First-principles data

Q: What does HSE06 (partly with r2SCAN force constants) + T-matrix and Boltzmann transport give for cobalt at the hafnium position in baddeleyite-type hafnium(IV) oxide (defect charge -2, spin moment 3 μB, concentration 1·10²⁰ cm⁻³, neglecting scattering by free electrons and holes) (remark: the same calculation in r2SCAN missed its lab check on dopants that give free carriers; leaves out scattering by the defect's spin or reorientation; the host's anharmonic force constants fit less well than usual)?
A: The average phonon-defect relaxation rate 1/τ at 1.5 THz, mass mismatch only is 0.47 ns⁻¹, the average phonon-defect relaxation rate 1/τ at 2 THz, mass mismatch only is 1.5 ns⁻¹, the average phonon-defect relaxation rate 1/τ at 3 THz, mass mismatch only is 9.5 ns⁻¹, the average phonon-defect relaxation rate 1/τ at 4 THz, mass mismatch only is 33 ns⁻¹, the average phonon-defect relaxation rate 1/τ at 6 THz, mass mismatch only is 46 ns⁻¹ and the average phonon-defect relaxation rate 1/τ at 8 THz, mass mismatch only is 33 ns⁻¹.

Task: estimate the HSE06 on r2SCAN geometries result for Sn-doped AlSb (F-43m, 6.25% of Al sites substituted, 1.1×10²¹ cm⁻³) (regular array of uncharged dopant atoms, r2SCAN+rVV10-optimized cell of the undoped host, spin-orbit effects omitted) (remark: not checked against measurements; unreliable, as the coarse k-mesh may polarize the carriers falsely; its carriers are neither clearly free nor bound).
Answer: total moment μ_tot per dopant 0.90 Bohr magnetons, magnetic moment of the tin atom 0.10 Bohr magnetons and spin moment on the atoms adjacent to Sn 0.24 Bohr magnetons

Task: estimate the DFT (r2SCAN) result for cadmium at the silicon position in zincblende GeSi (ordered model, q = -2).
Answer: isotropic on-site force constant of Cd 9.0 eV/Å²

Task: estimate the r2SCAN on r2SCAN+rVV10 geometries result for an O atom (in C5H7O2; bonded to C, and to 3 La of the surface) of reacted acetylacetone (enol) (split into C5H7O2 (on La) and H (on O)) on clean hexagonal La2O3(0001) (adsorbed at a surface density of 0.83 × 10¹⁴ per cm²) (remark: other products may be lower; a little less sure, as it converged slowly).
Answer: O Bader charge (core-hole state, incl. hole charge) -0.76 e and core-hole-induced increase in the adsorbate's Bader electron count (overestimates CT) 0.16

Q: What does DFT (r2SCAN) give for a missing zirconium atom in zirconium(IV) silicate (ZrSiO4) [#141] (spin-polarized, total moment 1 μB at charge state -1 and 0 μB at charge state -2) (remark: one charge is never the lowest (negative U); such energies were too low in their lab check)?
A: The Eem^vert (e⁻ capture, initial q = -1) is 3.37 eV and the optical ionization energy (vertical) for hole detrapping from charge -1 is 1.87 eV.

Task: estimate the HSE06 at r2SCAN's lattice result for a pair made of nitrogen at the carbon position and a nitrogen interstitial defect in 4H-carborundum (4H polytype, charge +1, Cs symmetry, local vibrational mode: the 2nd highest of 5).
Answer: harm. freq. 1081 cm-1

Task: estimate the PBEsol on r2SCAN geometries result for a single interstitial Ga atom in a-TiO2 (net charge +3, mean of the cells) (remark: not checked against measurements; a learned potential made the glass; a lower path may be missing).
Answer: overall barrier to travel 10 Å from the most stable position 1.96 eV

Q: What does optB88-vdW//rev-vdW-DF2 give for the reaction Rh(CF3C(O)CC(CF3)O)(CO)2* → Rh(CO)2* + CF3C(O)CC(CF3)O* on Rh(211) (remark: the same calculation in rev-vdW-DF2 missed its lab check; the barrier may be too low, as DFT didn't follow the whole path)?
A: The activation energy (Ea) relative to the adsorbed reactant state is 0.81 eV.

Q: What does DFT (r2SCAN) give for polar Pca2₁ HfO2 with cation-site fractions of 6.25% La and 6.25% Nb (film orientation (001), biaxial strain -2%, one Hf28La2Nb2O64 SQS, switching path: uniform, polar ↔ spacer layer swap) (remark: the same calculation in r2SCAN+rVV10 missed its lab check; real films switch at far lower fields)?
A: The intrinsic coercive field from the maximum slope of the switching path, forward is 14.1 MV/cm and the intrinsic coercive field for backward switching, from the steepest slope of the energy path is 14.6 MV/cm.

Q: What does HSE06 on r2SCAN geometries give for an O atom (bonded to 1 In, 1 Ga and 1 Zn; 3.06 Å from the defect) at an O vacancy (charge 0; the missing O was bonded to 2 In and 1 Ga; nearest metals In at 1.6 Å, Ga at 1.7 Å, In at 2.2 Å, In at 3.1 Å and Zn at 3.5 Å) in amorphous In-Ga-Zn oxide (In:Ga:Zn = 3:1:1) (remark: such values missed their lab check; a learned potential made the glass)?
A: The C_Q(¹⁷O) is 4.81 MHz.

Q: What does HSE06 on r2SCAN geometries give for an O atom (bonded to 4 In at 2.10 to 2.44 Å) in In-Ga-O in the amorphous phase (In:Ga at. ratio 3:1) (melt-quench model no. 7, without defects) (remark: such values missed their lab check; a learned potential made the glass)?
A: The C_Q(¹⁷O) is 2.99 MHz.

Task: estimate the DFT (r2SCAN) result for an Nb atom occupying an Ru site in amorphous Ru80P20 (sample mean, one value per site) (remark: a learned potential made the glass).
Answer: atoms-in-molecules (AIM) charge on Nb 1.36 e, volume assigned to niobium by Bader partitioning of the charge density 12.3 Å3, local moment on the Nb atom 0 Bohr magnetons and first-neighbour distance of the Nb atom 2.56 angstrom

Q: What does DFT (r2SCAN) give for Li migration by the vacancy mechanism in V2N [P-31m] (on V's site, paired with a vacancy of V, rich limits set by the pure elements or spontaneous vacancies, ignoring other compounds) (remark: this method missed its lab check; a structure wasn't relaxed in its final electronic state; diffusion in real samples may be far faster)?
A: The Ea for diffusion, equilibrium cv, V-rich is 5.21 eV and the Ea for diffusion, equilibrium cv, N-rich is 3.57 eV.

Task: estimate the r2SCAN ΔSCF result for a Zn atom (neighbours O at 1.95, 1.97, 2.00 and 2.01 Å; nearest metal Zn at 2.75 Å) in non-crystalline In–Ga–Zn oxide with [In]:[Ga]:[Zn] = 1:3:6 (melt-quench model no. 6, without defects) (remark: not checked against measurements; a learned potential made the glass).
Answer: Zn 2p XPS binding energy shift vs. the mean over Zn atoms in the defect-free film 0.07 eV

Q: What does hybrid DFT (HSE06) give for interstitial H in amorphous InGaZnO4 of low density (5.24 g/cm³) (32 sampled sites that can trap electrons, Fermi level at the conduction band minimum) (remark: a learned potential made the glass)?
A: The percentage of sites whose stable charge state is -1 is 3 %.

Task: estimate the r2SCAN+rVV10 result for NH2 on the fully Si–F terminated Si(111) surface (non-dissociative adsorption, θ = 0.87 nm⁻²) (remark: an idealized termination).
Answer: vacuum level shift upon adsorption -0.62 eV and modulus of the adsorbate's Hirshfeld-projected spin magnetic moment 0.14 Bohr magnetons